Computed values

In<sub>2</sub>Ga<sub>2</sub>P<sub>3</sub>Sb in No. 8 / LDA / volume 24.0 Å³ per atom
Pt<sub>2</sub>BeGe in No. 225 / SevenNet-0 (machine-learned potential) / volume 14.1 Å³ per atom
CsReS<sub>4</sub> in No. 141 / PBE / volume 37.3 Å³ per atom
InAl<sub>5</sub>N<sub>6</sub> in No. 156, P = 5 GPa / PBEsol / volume 11.0 Å³ per atom